First-principles data

r²SCAN+rVV10 run on Hf0.5Zr0.5O2:Sc,P (6.25 and 6.25 cat%, respectively) in the monoclinic P21/c phase, zero stress, one Hf14Zr14Sc2P2O64 special quasirandom structure (SQS) finished: effective coordination of P atoms = 4.0, average bond length of P = 1.554 angstrom, effective coordination of O atoms = 3.0, average bond length of O = 2.049 angstrom
RPBE//r²SCAN+rVV10 run on amorphous SiO2 (4.1 F nm⁻²), ligand transfer F* + Si(CH3)3(NMe2) → NMe2* + SiF(CH3)3, which hands NMe2 to a top Si atom (originally bonded to 3 O and 1 F), simulation cell with a 1.45 nm² cross-section parallel to the surface (remark: not checked against measurements; one patch of a glass that a learned potential made; the surface is metastable, as it has a lower form) finished: adsorption energy E_ads prior to reaction, with negative values for exothermic adsorption = 0.53 eV, E_rxn, isolated reactants to isolated products = -0.30 eV, reaction energy with products still adsorbed, relative to the separated reactants = 0.53 eV, energy change on desorption of the gaseous product = -0.83 eV
LC-ωPBE-D3(BJ)/SMD//B3LYP-D4 run on the aqueous cleavage of the Ge-Se bond of GeH2(OH)-SeGeH3 (a cluster model of GeSe) by HBr, 3 further explicit waters, etchant at 1 mol/L, its parts already together, direct path with no adduct (remark: this method missed its lab check; the vibrations don't confirm a saddle) finished: overall free-energy barrier ΔG‡ (25 °C, largest climb from the reactants or any earlier minimum) = 66.7 kJ/mol, log10 of the Eyring rate constant per bond (s⁻¹) at 25 °C and 1 M preassociated etchant = 1.1
HSE06 on r²SCAN+rVV10 geometries run on GaN:In (8.33 cat%), layered hexagonal structure with the layers fixed flat, εxx = εyy = 0% referred to the wurtzite phase's (0001) plane, one SQS realization, Ga44In4N48 (remark: not checked against measurements) finished: valence-band maximum (VBM) position vs. that of the WZ film, with energies lined up at the anions = 0.07 eV, CBM relative to the wurtzite film's CBM (anion-aligned) = 0.21 eV
r²SCAN+rVV10 on r²SCAN geometries run on interstitial Li in amorphous TiSi2O6, in charge state +1, mean value across supercells (remark: not checked against measurements; a learned potential made the glass) finished: barrier for 10 Å migration out of its deepest site = 0.78 eV
PBE0-D3(BJ) on r²SCAN+rVV10 geometries run on low-k organosilicate glass (SiCOH) with a 1:1 CH3:Si ratio (Si22C22O33H66 supercell), reaction Si-CH3 + CH3OH → Si-OCH3 + CH4 of one molecule with one Si-CH3 bond, for the bond with the lowest-energy transition state found (remark: barely checked against measurements; the glass is a bond-switching model; probably about 0.2 eV too low, to judge by coupled cluster on molecules) finished: energy barrier relative to the most stable pre-reaction complex at the bond = 1.86 eV
harmonic transition-state theory on RPBE//rev-vdW-DF2 run on SiH2Cl2* scission to SiHCl2* + H* on Si-terminated IrSi (011) (axis convention b < a < c) precovered by 5.1 F nm⁻², 1.57 nm² of surface per periodic cell finished: base-10 logarithm of the per-site reverse rate constant in s⁻¹ at 300 °C and unit coverages = 4.9
LAK on r²SCAN geometries run on heavily doped ZnTe (F-43m) with 1.56% substitution of Zn by Na ([Na] = 2.8×10²⁰ cm⁻³), periodically arranged neutral impurities, cell dimensions from r2SCAN+rVV10 for the undoped crystal, no spin-orbit interaction (remark: the same calculation in HSE06 missed its lab check) finished: absorption-edge blueshift = 0.162 eV, m*_opt (holes) = 0.572 m₀, bare plasma energy = 0.818 eV
r2SCAN run on amorphous GaZnO_x (Ga/Zn = 5/1), Ga atom (bonded to 4 O; 3.18 Å from the defect) at interstitial H (charge +1; as a hydroxyl; nearest metals Ga at 2.4 Å, Zn at 2.5 Å, Ga at 3.0 Å, Ga at 3.1 Å and Ga at 3.2 Å) (remark: such values missed their lab check; a learned potential made the glass) finished: nuclear quadrupole coupling constant C_Q of ⁷¹Ga = 22.2 MHz, quadrupolar asymmetry parameter ηQ = 0.36
rev-vdW-DF2 run on pristine (110) facet of Cu, ordered monolayer of the carboxylic acid C11H5F17O2 (R-COOH → RCOO* + ½ H2, R = 1H,1H,2H,2H-perfluorodecyl), 3.19 molecules/nm², 2 per cell (remark: not checked against measurements; a thicker slab binds a little more weakly) finished: energy of reaction per attached molecule starting from the unfunctionalised substrate and the gas (negative if downhill) = -1.67 eV, reaction energy per unit area relative to the uncoated surface and gas-phase molecules (negative = favorable) = -5.3 eV/nm²
r²SCAN ΔSCF run on amorphous GaZnO_x (Ga/Zn = 1/1), metal with a share of the trapped electrons at an O vacancy holding one H (charge -1; with two electrons trapped on metals) (remark: not checked against measurements; a learned potential made the glass; without the cell's charged background, about 0.2 eV higher per unit of positive charge; some sites may ionize in a larger cell; some sites aren't minima in HSE06; some sites include a lasting rearrangement of the glass) finished: average Zn 2p chemical shift at 23 zinc sites from the mean zinc binding energy in the defect-free film = -0.09 eV, min. ΔBE(Zn 2p) (23 Zn sites, vs. mean Zn BE of the defect-free film) = -0.67 eV, highest Zn 2p core-level shift among 23 Zn sites, relative to the mean Zn 2p binding energy of the defect-free film = 0.60 eV, Zn 2p BE shift vs. the defect-free film's Zn mean (average of the 4 sites with 2 O as bonded neighbors) = 0.31 eV, Zn 2p BE shift vs. the defect-free film's Zn mean (average of the 18 sites with 3 O as bonded neighbors) = -0.18 eV
HSE06 ΔSCF on r²SCAN+rVV10 geometries run on clean Si(100)-p(2×2) with buckled dimers, N atom (in C8H21N2Si; bonded to H, C and Si, and to Si of the surface) of reacted SiH2(NHtBu)2 (split into C8H21N2Si (on Si) and H (on Si)), surface coverage 0.42 nm⁻² (remark: not checked against measurements; other products may be lower) finished: core-level N 1s binding-energy shift (relative to N bonded to H, C and Si in gaseous SiH2(NHtBu)2) = 1.22 eV